* A15 AuNb3, vanadium-on-niobium substitution, doped with 16.7% vanadium: r2SCAN lattice constant a 5.173 Å, mean distance from the doped site to its 14 nearest neighbours 3.001 Å, change in volume per atom -2.504 %